Simulation summary

[DD-PBE0 on r2SCAN geometries] Al atom inserted into amorphous HfO2, charge +1, Fermi level at mid-gap, mean over cells' lowest sites (remark: not checked against measurements; a learned potential made the glass; charge or spin leaves the guest in some cells; the glass settled further in some cells): incorporation energy relative to an isolated Al atom = -4.45 eV
[r2SCAN+rVV10] free-standing (100) slab of polar orthorhombic (Pca21) ZrO2 with 6 cation layers, polar axis c, with 2 × (O replaced by NH) on each face per 26 Å² cell (remark: not checked against measurements; sensitive to the arrangement of H): absolute value of the vacuum-level discontinuity across the film = 0.00 eV, ionisation energy change ΔIE from the bare film (bulk band-edge reference, two-face average) = -1.85 eV
[r2SCAN+rVV10] B in place of Ga paired with Sc in place of Ga at the 180° domain wall on (10-10) in wurtzite GaN, the zigzag inversion boundary IDB*, charge 0, defect at (0.333, 0.667, 0) and (-0.667, -0.333, 0) of the non-polar parent's cell, one defect per 99 Å² of wall: smallest B bond length, most stable domain-wall configuration = 1.60 Å, B Bader charge at the energetically favored wall site = 2.21 e, smallest Sc bond length, most stable domain-wall configuration = 2.02 Å, Sc Bader charge at the energetically favored wall site = 1.90 e, shortest bond length of B in the energetically favored domain = 1.61 Å, net Bader charge of B in the lower-energy domain = 2.19 e
[rev-vdW-DF2] α-cristobalite SiO2(101) with 4.9 single silanols per nm², band of the bend of OH bonded to Si (mixed with the bend of CH bonded to two C and Ru; 2 modes per cell) at the reacting site after the step O-H* + Ru(EtCp)(dmpd) → O-Ru(EtCp)* + Hdmpd (dmpd = 2,4-dimethylpentadienyl), 1.6 nm² cell (remark: such values missed their lab check in r2SCAN+rVV10; the product may have lower forms): intensity-weighted harmonic frequency ΣI_iω_i/ΣI_i = 1042 cm^-1
[rev-vdW-DF2] adlayer of acac on Al-terminated RuAl(100), 1.07 nm² cell, acac: acetylacetonate (remark: not checked against measurements; at best metastable in rev-vdW-DF2): ΔEf per adsorbate at θ = 4.7 nm⁻² (ref. CH4(g), H2O(g), H2(g)) = 3.80 eV
[scalar-relativistic PBE0] isolated neutral Ca–Te atom pair, lowest electronic state found, relative to the separate atoms (remark: not checked against measurements): interaction potential at an internuclear distance of 0.25 Å = 10668.0 eV, interaction potential at an internuclear distance of 0.3 Å = 6967.9 eV, interaction potential at an internuclear distance of 0.35 Å = 4700.0 eV, interaction potential at an internuclear distance of 0.4 Å = 3302.6 eV, interaction potential at an internuclear distance of 0.45 Å = 2403.4 eV, interaction potential at an internuclear distance of 0.5 Å = 1802.2 eV
[PBE0-D3(BJ) on r2SCAN+rVV10 geometries] phosphosilicate glass with one P to eight Si (modelled as Si32P4O74), reaction P-O + HF → P-F + H-O of one molecule with one P-O bond, at one 1.58 Å bond picked for a low transition state, with the attacked P bonded to 4 O, and the leaving O to 2 P at an angle of 132° to the bond (remark: barely checked against measurements; the glass is a bond-switching model; other bonds change too; probably about 0.2 eV too low, to judge by coupled cluster on molecules; the highest of 3 saddles; the molecule is no longer intact at the start; the H passes by way of another atom; a higher saddle may lie on the way): energy barrier relative to the most stable pre-reaction complex at the bond = 0.77 eV
[TASK] O-vacancy defect near the interface between HfO2 and Si(001), 5.3 Å into the amorphous HfO2 from interface 1, the upper (001) face of Si against HfO2, at a site bonded to 3 Hf (remark: one site in one model; one charge is only metastable; the glass itself may hold the carrier; the defect moves or rebonds away from this site; not converged with the cell's size; a lower structure may be missing; the same calculation in HSE06 missed its lab check): +2/0 CTL with respect to the VBM of Si = 1.95 eV